Simulation summary

## Mn diffusion along the coincident-site Rh(111)/Si3N4(0001) heterointerface (β-Si3N4), coincidence-site match of 25:3 surface cells, θ = 30°, Si3N4 strain 2%, 2%
PBEsol results
remark: the same calculation in r2SCAN missed its lab check; an idealized interface
migration barrier of the pair of substitutional Mn and a vacancy on Rh sites (along [-101]): 2.33 eV
migration barrier of the pair of substitutional Mn and a vacancy on Rh sites (along [1-21]): 2.33 eV
migration barrier of the Mn interstitial or interstitialcy (along [-101]): 2.32 eV
migration barrier of the Mn interstitial or interstitialcy (along [1-21]): 2.32 eV

## Mn diffusion along the Σ5 (310)[001] symmetric tilt grain boundary in fcc Rh
RPBE results
remark: the same calculation in r2SCAN missed its lab check
migration barrier of the pair of substitutional Mn and a vacancy on Rh sites (along [001]): 0.79 eV
migration barrier of the pair of substitutional Mn and a vacancy on Rh sites (along [1-30]): 0.94 eV
migration barrier of the Mn interstitial or interstitialcy (along [001]): 0.58 eV
migration barrier of the Mn interstitial or interstitialcy (along [1-30]): 0.66 eV